Q: What does r2SCAN+D3(BJ)-ATM give for RuSc₆P₂ [P6̄2m, No. 189]?
A: The volume is 19.0 Å³ per atom.